{"compound": "CaScSb", "space_group": "P4/nmm", "method": "PET-OMat-S (machine-learned potential)", "V/N [Å^3/atom]": 27.7}
{"compound": "MoW3", "space_group": "P2/m", "method": "rMS-RPBEl", "V/N [Å^3/atom]": 15.8}
{"compound": "Ag5In", "space_group": "P4/mmm", "method": "hybrid DFT (HSE06)", "heat of formation [eV per atom]": -0.01}
{"compound": "Sc4In3N7", "space_group": "R3m", "method": "optB88-vdW", "remark": "doubtful: it includes the strain energy of another functional's geometry", "heat of formation [eV per atom]": -1.14}
{"compound": "LaLiSTe", "space_group": "R-3m", "system": "-0.75% biaxial strain in the (10-10) plane", "method": "hybrid DFT (HSE06)", "lowest optical phonon frequency at Γ (imaginary shown as negative) [1/cm]": 52.90}
{"compound": "SnZnSeTe", "space_group": "P6_3mc", "method": "r2SCAN+rVV10", "lowest optical phonon frequency at Γ (imaginary shown as negative) [1/cm]": 15.43}
{"compound": "TiHfS2Se2", "space_group": "P-3m1", "system": "at 6 GPa", "method": "PBEsol+DMFT", "calculated VBM–CBM gap [eV]": 0.00}
{"compound": "Cs2Sn2Cl5I", "space_group": "Amm2", "method": "DFT (r2SCAN)", "CBM effective mass [m_e]": 0.27}